Computed values

Ga$_{2}$Rh$_{2}$MgSr [P$\bar{3}$m1] was studied in r²SCAN, where its electrons per atom (filled shells, Rh 4d) equals 8.6, its band centre from the Fermi level (filled shells, Rh 4d) equals -2.24 eV, its electrons per atom (filled shells, Ga 4s) equals 1.4, its band centre from the Fermi level (filled shells, Ga 4s) equals -6.43 eV, its electrons per atom (filled shells, Ga 4p) equals 2.4 and its band centre from the Fermi level (filled shells, Ga 4p) equals -2.43 eV.
Within r²SCAN, AuAg$_{5}$ [P$\bar{6}$2m] is found to have a permittivity at 633 nm (ε1) of -17 and a permittivity at 633 nm (ε2) of 3.3.
Within r2SCAN+U, Mg2MnTaO6 [P1] is found to have an other spins edge below the valence band top of 1.30 eV and an other spins edge above the conduction band bottom of 1.88 eV.
CuPt$_{6}$Sc [P4/mmm] was studied in r²SCAN, where its states at the Fermi level per eV per atom of its element (Sc 3d) equals 0.47, its states at the Fermi level per eV per atom of its element (Pt 5d) equals 0.93 and its states at the Fermi level per eV per atom of its element (Cu 3d) equals 0.41.
Within r2SCAN+U, Mg2CoF6 [R3] is found to have a site moments (Co) of 2.63 μB.
Au$_{2}$CuTi [Pmmn] was studied in r²SCAN, where its nearest neighbours (Ti–Au) equals 2.69 Å and its nearest neighbours (Cu–Au) equals 2.70 Å.
Within r2SCAN+U+rVV10, C$_{2}$H$_{9}$N$_{2}$O$_{5}$PTi [P2$_{1}$/c] is found to have an electron mass within layers of 2.7 m_e, an electron density of states mass of 6.5 m_e, an effective density of conduction states at 300 K of 4.1e+20 per cm³, a distance to the next conduction band of 0.00 eV, a hole mass of 4.7 m_e and a hole mass within layers of 3.5 m_e.
Within r²SCAN, MnPd7As2 [I4/mmm] is found to have a field gradient Vzz (Mn) of -0.22 ×10²¹ V/m², a field gradient's asymmetry (Mn) of 0.00, a quadrupole coupling size (Mn) of 1.74 MHz, a highest NQR line (Mn) of 0.521 MHz, a field gradient Vzz (As) of -1.47 ×10²¹ V/m² and a field gradient's asymmetry (As) of 0.00.
ordered Mg$_{0.1875}$Zn$_{0.8125}$ [Amm2] was studied in r²SCAN, where its energy of formation equals 0.01 eV/atom.
Within r2SCAN+rVV10, SnNpHgCl$_{6}$ [P312] is found to have a net moment of 0.33 μB/atom.
Within r²SCAN, VTi$_{3}$N$_{4}$ [Pm$\bar{3}$m] is found to have a colour CIELAB (L*) of 84, a colour CIELAB (a*) of -7, a colour CIELAB (b*) of 26 and a colour CIELAB (C*) of 27.
Within r²SCAN, ordered Ga$_{0.125}$Al$_{0.875}$ [Fm$\bar{3}$m] is found to have a unscreened plasma energy of free electrons of 11.24 eV, a lowest plasmon of 15.56 eV, a plasmonic quality −ε1/ε2 at 633 nm of 1.8, a sunlight absorbed by an opaque piece of 9 %, a daylight through a 10 nm film of 7 % and a mean interband ε2 from 800 to 2500 nm of 59.
Within r²SCAN, La2FeIr4Ge3 [P-4m2] is found to have a volume of 18.5 Å³/atom.
ScRb$_{3}$Sb$_{2}$Te$_{6}$ [C2/m] was studied in r2SCAN+rVV10, where its energy of formation equals -0.90 eV/atom.
Ga$_{2}$ZnIrBa [P4/mmm] was studied in r²SCAN, where its elastic constant (C11) equals 223 GPa, its elastic constant (C12) equals 23.0 GPa, its elastic constant (C13) equals 16.9 GPa, its elastic constant (C33) equals 199 GPa, its elastic constant (C44) equals 22.9 GPa and its elastic constant (C66) equals 25.1 GPa.
Within r²SCAN, Ir$_{4}$RhCa$_{2}$B$_{4}$ [Fmmm] is found to have a states at the Fermi level of 0.38 per eV per atom.